Simulation summary

Within MACE-MPA-0 (machine-learned potential), intermetallic W₄Cr₅(100) surface (space group I4/mmm, #139) (8.9 Å film) is found to have a specific surface energy of 3.19 J m-2.
intermetallic Mn₂Fe₄Co(11-20) surface (space group R3m, #160) (4.9 Å film) was studied in r2SCAN, where its specific surface energy equals 2.11 J m-2.
Within HSE12, a (010)-oriented surface of vanadium titanium oxide (V₂TiO₅) (space group Cmcm, #63) (9.6 Å film) (remark: doubtful: it includes the strain energy of another functional's geometry) is found to have a specific surface energy of 1.11 J m-2.
The (11-20) surface of SrPtTeO6 (space group P312) (5.2 Å film) was studied in TM (remark: doubtful: it includes the strain energy of another functional's geometry), where its specific surface energy equals 1.45 J m-2.
Within SevenNet-l3i5 (machine-learned potential), Ti₃GeC(110) surface (space group Cmcm, #63) (6.0 Å film) is found to have a specific surface energy of 2.00 J m-2.
A (010)-oriented surface of gallium aluminum telluride (GaAlTe₃) (space group Cc, #9) (12.6 Å film) was studied in HSE06, where its specific surface energy equals 0.32 J m-2.
Tl₂ZnSiTe₄(100) surface (space group I-42m, #121) (8.3 Å film) was studied in PBEsol, where its specific surface energy equals 0.20 J m-2.
The (110) surface of FeSi2 (space group Fm-3m) (3.8 Å film) was studied in PBEsol, where its specific surface energy equals 1.71 J m-2.
A (100)-oriented surface of ZrS (zirconium monosulfide) (space group P4/nmm, #129) (12.5 Å film) was studied in HSE03 (remark: doubtful: it includes the strain energy of another functional's geometry), where its specific surface energy equals 1.21 J m-2.
The (010) surface of CaMg5Pt6 (space group Cmmm) (19.1 Å film) was studied in PBEsol, where its specific surface energy equals 1.59 J m-2.
Within PBEsol, WTi₂SiC₄(11-20) surface (space group P3m1, #156) (8.1 Å film) (remark: doubtful: the cell isn't fully relaxed) is found to have a specific surface energy of 2.03 J m-2.
Within r2SCAN, ordered Mg₀.₂Cd₀.₈Se(100) surface (space group I-4, #82) (14.4 Å film) is found to have a specific surface energy of 0.69 J m-2.
A (100)-oriented surface of yttrium scandium germanide (Y₂ScGe₂) (space group P4/mbm, #127) (10.9 Å film) was studied in vdW-DF3-opt1 (remark: doubtful: it includes the strain energy of another functional's geometry), where its specific surface energy equals 1.67 J m-2.
Ag₂CdSiSeTe₃(010) surface (space group Cm, #8) (8.8 Å film) was studied in r2SCAN+D3(BJ) (remark: doubtful: it includes the strain energy of another functional's geometry), where its specific surface energy equals 0.49 J m-2.
hcp elemental silver(10-11) surface (4.4 Å film) was studied in EAM (force field), where its specific surface energy equals 0.67 J m-2. Measurements on Ag (Fm-3m) find a mean surface energy of 1.14 J/m² (crystal-vapour).
intermetallic Ca₂HfIr₃(10-10) surface (space group P6₃/mmc, #194) (9.8 Å film) was studied in HSE06 (remark: doubtful: it includes the strain energy of another functional's geometry), where its specific surface energy equals 1.40 J m-2.
The (110) surface of CaMgGa2 (space group Fm-3m) (12.2 Å film) was studied in SG4 (remark: doubtful: it includes the strain energy of another functional's geometry), where its specific surface energy equals 0.78 J m-2.
Within vdW-DF-C09, intermetallic CoCu₈(001) surface (space group I4/mmm, #139) (7.1 Å film) (remark: doubtful: it includes the strain energy of another functional's geometry) is found to have a specific surface energy of 2.41 J m-2.
Pb₃Sn₂SSe₄(100) surface (space group I4/mmm, #139) (6.4 Å film) was studied in HSEsol (remark: doubtful: it includes the strain energy of another functional's geometry), where its specific surface energy equals 0.57 J m-2.
intermetallic NbVRu₂(110) surface (space group P4/mmm, #123) (4.1 Å film) was studied in LDA (remark: doubtful: it includes the strain energy of another functional's geometry), where its specific surface energy equals 3.11 J m-2.
The (11-20) surface of Au3AgZn4 (space group R-3m) (6.6 Å film) was studied in WC (remark: doubtful: it includes the strain energy of another functional's geometry), where its specific surface energy equals 1.30 J m-2.
ordered Sr₀.₅Ca₁.₅Zn(110) surface (space group P4mm, #99) (7.9 Å film) was studied in HISS (remark: doubtful: it includes the strain energy of another functional's geometry), where its specific surface energy equals 0.51 J m-2.
intermetallic Ti₅Ru(10-10) surface (space group P6₃/mmc, #194) (9.4 Å film) was studied in r2SCAN, where its specific surface energy equals 1.74 J m-2.
A (11-20)-oriented surface of magnesium cadmium zinc selenide (MgCd₂ZnSe₄) (space group P3m1, #156) (10.5 Å film) was studied in r2SCAN, where its specific surface energy equals 0.35 J m-2.
Within HSE06, intermetallic KAu₃Sn₃(001) surface (space group Pmmn, #59) (9.3 Å film) (remark: doubtful: it includes the strain energy of another functional's geometry) is found to have a specific surface energy of 0.53 J m-2.
Within r2SCAN, ordered Ta₀.₈Nb₀.₂(001) surface (space group I4/m, #87) (6.6 Å film) is found to have a specific surface energy of 2.89 J m-2.
A (100)-oriented surface of niobium sulfide (Nb₂S) (space group C2/m, #12) (20.4 Å film) was studied in PET-OMat-S (machine-learned potential), where its specific surface energy equals 0.95 J m-2.
Within rev-vdW-DF2, the (11-20) surface of Hf2CSb (space group P63/mmc) (8.4 Å film) (remark: doubtful: it includes the strain energy of another functional's geometry) is found to have a specific surface energy of 2.00 J m-2.
Within r2SCAN, intermetallic TaNbIn(100) surface (space group I4mm, #107) (6.9 Å film) is found to have a specific surface energy of 2.30 J m-2.
Within r2SCAN+D4, a (100)-oriented surface of cesium copper gold iodide (Cs₂CuAuI₆) (space group I4/mmm, #139) (8.1 Å film) (remark: doubtful: it includes the strain energy of another functional's geometry) is found to have a specific surface energy of 0.14 J m-2.
A (11-20)-oriented surface of potassium palladium nickel hydride (K₂PdNiH₆) (space group P-3m1, #164) (8.4 Å film) was studied in PBEsol, where its specific surface energy equals 0.35 J m-2.
A (10-10)-oriented surface of rubidium lithium rhodium bromide (Rb₂LiRhBr₆) (space group P-3m1, #164) (12.6 Å film) was studied in HSE06, where its specific surface energy equals 0.09 J m-2.